When the (010) face of K₂PtTe₃ [C2/m] is calculated with r²SCAN+rVV10 (remark: may be polar), the E_surf is 0.33 J/m^2. We ran DFT-r2SCAN on the (311) face of spinel MnTi₂O₄ and found that its E_surf is 1.32 J/m^2. When the (110) face of Pd₃Cu₂₁Ag₂Au₁₀ [Pmmm] is calculated with DFT-r2SCAN, the E_surf is 1.50 J/m^2. When the (111) face of V₂TcSi [F4̄3m] is calculated with DFT-PBEsol, the E_surf is 2.74 J/m^2. When the (115) face of InTh₅Te₄ [P2/m] is calculated with r²SCAN+rVV10, the E_surf is 1.07 J/m^2. We ran r²SCAN+rVV10 on the (100) face of Cu₂HfI₆ [P2₁/c] and found that its E_surf is 0.12 J/m^2. When the (012) face of BeGaAsTe [I2₁2₁2₁] is calculated with DFT-r2SCAN, the E_surf is 0.60 J/m^2. When the (011̄5) face of Ca₃Ag₂Al₇ [R3̄m] is calculated with DFT-r2SCAN, the E_surf is 1.06 J/m^2.